Computed values

orthorhombic MnNi2 (space group No. 62) by r2SCAN meta-GGA -> Mn 3d orbital occupancy per atom 5.7, Mn 3d-band center vs. E_F (occupied states) -2.60 eV, Ni 3d orbital occupancy per atom 8.8, Ni 3d-band center vs. E_F (occupied states) -2.18 eV
monoclinic CoRh2Ge4 (space group No. 12) by r2SCAN meta-GGA -> stiffness matrix element C44 69.4 GPa, stiffness matrix element C55 71.9 GPa, stiffness matrix element C66 76.4 GPa, stiffness matrix element C15 -26.0 GPa, stiffness matrix element C25 -14.7 GPa, stiffness matrix element C35 18.8 GPa
rock-salt hafnium nitride by r2SCAN meta-GGA -> Hf 5d projected DOS at the Fermi level (states/eV per Hf atom) 0.46, N 2p projected DOS at the Fermi level (states/eV per N atom) 0.10
Ge4SeS3 (space group P-1) by r2SCAN+rVV10 -> principal EFG component V_zz at the Se site -10.9 ×10²¹ V/m², asymmetry parameter of the electric field gradient at Se 0.19
cubic MgHfCo4 (space group No. 216) by r2SCAN meta-GGA -> atomic volume 13.3 A^3/atom
rhombohedral NaNpSe2 (space group No. 166) by r2SCAN+rVV10 shifted to the HSE06 gap -> calculated energy difference ΔE (absorption onset minus band gap) 0.35 eV, direct absorption onset at α = 10 μm⁻¹ 1.76 eV, ideal solar cell efficiency for a 0.5 μm thick absorber with direct absorption only 22.4 %
triclinic Ga3O3N (space group No. 1) by r2SCAN shifted to the HSE06 gap -> calculated energy difference ΔE (absorption onset minus band gap) 0.29 eV, direct absorption onset at α = 10 μm⁻¹ 4.76 eV, direct-transition absorption coefficient α(589 nm) 0.00 per μm, ideal solar cell efficiency for a 0.5 μm thick absorber with direct absorption only 6.7 %
Hf3RhCu2Al3 (space group P-62m) by r2SCAN meta-GGA (remark: metallic, and in good metals electrons carry most of the heat) -> Pugh's ductility index (B/G) 1.99, speed of longitudinal sound waves 5.13 km s⁻¹, transverse elastic wave velocity v_t 2.81 km s⁻¹, mean acoustic wave velocity 3.14 km s⁻¹, characteristic Debye temperature Θ 368 K, κ_min 0.93 W/(m·K)
tetragonal LaIrGeP (space group No. 129) by r2SCAN meta-GGA -> ρλ along the worst axis 25.2 ×10⁻¹⁶ Ω m²
Mg6PdGa2 (space group P-62m) by r2SCAN meta-GGA -> electronic DOS at the Fermi energy 0.37 per eV per atom
monoclinic CsYTiSe4 (space group No. 11) by r2SCAN+rVV10 -> electron effective mass m* 2.40 mₑ
trigonal BaPtOsO6 (space group No. 149) by r2SCAN meta-GGA -> calculated E_g^SOC 0.00 eV
monoclinic Li4TiTcO6 (space group No. 5) by r2SCAN meta-GGA -> mean Bader atomic volume of lithium 2.9 Å³, mean Bader atomic volume of titanium 6.7 Å³, mean Bader atomic volume of technetium 10.4 Å³, mean Bader atomic volume of oxygen 13.2 Å³
hexagonal Sc2PdAl3 (space group No. 194) by r2SCAN meta-GGA -> mean net atomic charge of Sc from Bader analysis 1.42 e, mean net atomic charge of Pd from Bader analysis -3.04 e, mean net atomic charge of Al from Bader analysis 0.06 e
orthorhombic RbH2SBr (space group No. 51) by r2SCAN+rVV10 -> principal EFG component V_zz at the Br site -1.90 ×10²¹ V/m², asymmetry parameter of the electric field gradient at Br 0.27, magnitude of e²qQ/h at the Br site 14.2 MHz, highest nuclear quadrupole resonance frequency of bromine 7.17 MHz
tetragonal VFe6Sn (space group No. 123) by r2SCAN meta-GGA -> mean net atomic charge of V from Bader analysis 0.89 e, mean net atomic charge of Fe from Bader analysis -0.13 e, mean net atomic charge of Sn from Bader analysis -0.10 e